Simulation summary

Compound & System & Method & Remark & Smallest bond length d(Mo–Mo) [angstrom] & Upper end of the Mo–Mo bond-length range [angstrom] & Mo–I(ads) bond length [angstrom] \\
\hline
bare Mo(110) & surface Mo atom (bonded to 10 Mo, and to I of the adsorbate; level with the adsorbate-free surface's top heavy atom; one of 6 alike) beside intact adsorbed TiI4, coverage 0.89 per nm² & r2SCAN+rVV10 & partly dissociated, with a bond stretched by over 18%; at best metastable, as a reacted form is lower & 2.67 & 3.16 & 2.92 \\